{"formula": "Cd₂GeTe₄", "sg": "I4̄2m, tetragonal", "xc": "MACE-MPA-0 (machine-learned potential)", "polycrystalline shear modulus in the Voigt-Reuss-Hill approximation [GPa]": 10.24, "VRH-averaged elastic modulus E [GPa]": 26.04, "elastic constant C11 [GPa]": 29.60, "elastic constant C12 [GPa]": 11.20, "elastic constant C13 [GPa]": 15.83, "elastic constant C33 [GPa]": 26.30}
{"formula": "CsBiF4", "sg": "C2", "xc": "PET-MAD-S 1.6 (machine-learned potential)", "enthalpy of formation [eV per atom]": -2.76}
{"formula": "TaP", "sg": "Cmcm, orthorhombic", "xc": "TM", "volume per atom [A^3/atom]": 14.9}
{"formula": "ScSiSe₃", "sg": "P3̄1m, trigonal", "case": "at the lattice parameters of ScSiTe₃", "xc": "PET-OMAD-S+D3(BJ) (machine-learned potential)", "bulk modulus B0 [GPa]": 9}
{"formula": "Ba₂InSbP", "sg": "P2₁/m, monoclinic", "xc": "r2SCAN", "distance from phosphorus to the closest atom in its first coordination shell [angstrom]": 2.513, "distance from phosphorus to the furthest atom in its first coordination sphere [angstrom]": 2.513}
{"formula": "Hf₅Pb", "sg": "Cmmm, orthorhombic", "xc": "r2SCAN+SOC", "DOS within ~0.2 eV of EF [states/eV per atom]": 0.767}
{"formula": "MoSe2", "sg": "P-6m2", "case": "at 2 GPa", "xc": "evGW0@PBEsol", "energy at which optical absorption first reaches 10 per micrometre [eV]": 2.149, "R at 589 nm [%]": 41.09, "optical constant n at 589 nm": 4.539, "Im(ñ) at 589 nm": 0.376, "optical constant n at 193 nm": 1.639, "Im(ñ) at 193 nm": 2.546, "experiment": "MoSe2 (2H, P63/mmc) at ambient pressure: refractive index 4.93 (at 590 nm, Kramers-Kronig reflectivity)"}
{"formula": "CaSn₂Se₃", "sg": "Immm, orthorhombic", "xc": "PBEsol", "calculated direct band gap [eV]": 0.582}
{"formula": "C6Cl4S6Ru2", "sg": "C2/m", "case": "at 2 GPa", "xc": "r2SCAN+rVV10", "remark": "doubtful", "CBM effective mass [m0]": 0.91}
{"formula": "TiSHCl", "sg": "R3m, rhombohedral", "case": "-0.8% equibiaxial strain in (0001)", "xc": "HSE06+D3", "a-axis lattice constant [angstrom]": 3.214, "lattice parameter c [angstrom]": 19.30, "volumetric mass density [g/cm³]": 3.357, "⟨dNN⟩ [angstrom]": 2.157, "distance from titanium to the closest atom in its first coordination shell [angstrom]": 1.856, "distance from titanium to the furthest atom in its first coordination sphere [angstrom]": 1.856}
{"formula": "Co₆SiGe₃", "sg": "Cm, monoclinic", "xc": "PBEsol", "calculated E_gap [eV]": 0.00}
{"formula": "CrSiO₃", "sg": "Pmma, orthorhombic", "case": "two-up, one-down spin sequence", "xc": "HSE06", "calculated E_gap [eV]": 3.37}
{"formula": "CAl₄Cl₆O", "sg": "R3m, rhombohedral", "xc": "mBEEF", "remark": "doubtful: it includes the strain energy of another functional's geometry", "enthalpy of formation [eV per atom]": -1.10}
{"formula": "CoNi₃Cu₂", "sg": "P3m1, trigonal", "case": "[112̄0] axis strained uniaxially by +2.4%", "xc": "PET-OMat-S (machine-learned potential)", "E_strain [meV per atom]": 3.852, "stress along the uniaxial loading direction (positive for tension) [GPa]": 4.446}
{"formula": "Cs₂InSb", "sg": "P2₁/m, monoclinic", "case": "[010] axis strained uniaxially by -1%", "xc": "r2SCAN", "volume per atom [A^3/atom]": 49.4}
{"formula": "Cr₄NiGaC₂", "sg": "P6̄m2, hexagonal", "case": "[112̄0] axis strained uniaxially by +1.5%", "xc": "PET-OMat-S (machine-learned potential)", "E_strain [meV per atom]": 2.006, "stress along the uniaxial loading direction (positive for tension) [GPa]": 3.933}